{"compound": "non-crystalline InGaZnO4", "system": "O atom (neighbours Ga at 1.97 Å (which has 4 O), Ga at 1.99 Å (4 O), Ga at 2.02 Å (4 O), Zn at 2.20 Å (5 O); 2.43 Å from the defect) at an O vacancy (charge +2; the missing O was bonded to 1 Ga and 2 Zn; nearest metals Zn at 1.9 Å, Ga at 2.1 Å, Zn at 2.6 Å, Zn at 2.8 Å and Zn at 3.3 Å)", "method": "LAK on r²SCAN geometries", "remark": "such values missed their lab check; a learned potential made the glass; the sign means little, as η is near 1", "quadrupole coupling C_Q of ¹⁷O [MHz]": -3.02, "field-gradient asymmetry η": 0.96}